First-principles data

With r2SCAN+SOC, we obtain for InHgBi2P2 [Pm] (on the lattice of InHgBi2As2) (remark: doubtful: the cells may differ in a second way, such as a distortion that only some of them made, so their differences needn't come from the stated change) a density of states within about 0.2 eV of the Fermi level of 0.416 states/eV per atom.
Calculations on Ir5RhSi4 [C2/m] (+3.6% biaxial strain in the (001) plane) with r2SCAN+SOC yield a density of states within about 0.2 eV of the Fermi level of 0.228 states/eV per atom.
Calculations on CuMo4 [I4/m] (at the lattice parameters of Mo4Ag) with GGA-PBEsol yield a density of states within about 0.2 eV of the Fermi level of 0.920 states/eV per atom, a Drude plasma energy (mean over directions) of 4.616 eV, a Drude plasma energy (in the basal plane) of 4.336 eV, a Drude plasma energy (along c) of 5.130 eV, a resistivity times mean free path, ρλ (mean over directions) of 9.337 10⁻¹⁶ Ω m² and a resistivity times mean free path, ρλ (in the basal plane) of 10.55 10⁻¹⁶ Ω m².
Calculations on LiPt5 [P4/mmm] with HSE06 hybrid DFT yield a density of states within about 0.2 eV of the Fermi level of 0.887 states/eV per atom.
With HSEsol, we obtain for AuNi [P4/nmm] (remark: doubtful: the cell isn't fully relaxed) a density of states within about 0.2 eV of the Fermi level of 0.349 states/eV per atom, a spin polarisation near the Fermi level of -40.48 % and a largest spin moment on one atom of 0.976 μB.
With HSE06 hybrid DFT, we obtain for SeTi [P63/mmc] (uniaxial strain ∥ [0001]: +1%) a density of states within about 0.2 eV of the Fermi level of 0.336 states/eV per atom, a mean Fermi velocity of 3.146 10⁵ m/s, an energy relative to the unstrained cell of 1.047 meV/atom and a uniaxial stress, positive in tension of 2.255 GPa.
With r2SCAN meta-GGA, we obtain for CrB-type BV (-2.4% [010] uniaxial strain, lateral dimensions fixed) a density of states within about 0.2 eV of the Fermi level of 0.275 states/eV per atom, a mean Fermi velocity of 4.095 10⁵ m/s, an energy relative to the unstrained cell of 11.63 meV/atom and a uniaxial stress, positive in tension of -17.87 GPa.
Calculations on NiV5 [Cmmm] with rev-vdW-DF2 yield a density of states within about 0.2 eV of the Fermi level of 1.253 states/eV per atom.